When hexagonal thulium cobalt boride Tm2Co7B3 (No. 191) is calculated with DFT (r2SCAN), the average net Bader charge per Tm atom is 1.58 e, the average net Bader charge per Co atom is -0.24 e and the average net Bader charge per B atom is -0.48 e.
When Li2CaAt4 (C2/m) is calculated with r2SCAN shifted to the HSE06 gap + SOC, the calculated absorption onset energy minus bandgap is 0.12 eV, the energy at which direct absorption first reaches 10 per micrometre is 3.73 eV, the α_direct at λ = 589 nm is 0.00 per μm and the ideal solar cell efficiency for a 0.5 μm thick absorber with direct absorption only is 7.0 %.